Simulation summary

compound & symmetry & theory & result \\
\hline
K3Na2TcO6 & C2/m & r2SCAN & electron effective mass 1.80 mₑ \\
monoclinic C$_7$H$_{10}$N$_6$O$_8$ & C2/c, no. 15 & r2SCAN+rVV10 & C 2p orbital occupancy per atom 1.8; barycentre of the filled part of the C 2p band referenced to the valence band edge E$_v$ -6.41 eV; H 1s orbital occupancy per atom 0.5; barycentre of the filled part of the H 1s band referenced to the valence band edge E$_v$ -7.70 eV; O 2p orbital occupancy per atom 4.7; barycentre of the filled part of the O 2p band referenced to the valence band edge E$_v$ -3.40 eV \\